Simulation summary

| Formula | System | Functional | Remark | Back-bond strength as mean ICOHP before modification, Cu–Cu bonds that stay intact at surface Cu bonding to 1 added H [eV] | Post-modification mean ICOHP of surviving Cu-Cu back bonds at surface Cu bonded to 1 added H [eV] |
|---|---|---|---|---|---|
| initially unpassivated copper (111) surface with hydrogen adsorbed to an areal density of 6.1 atoms/nm² | lateral cell area of 0.66 nm² | r²SCAN+rVV10 | from a provisional projection | -0.86 | -0.81 |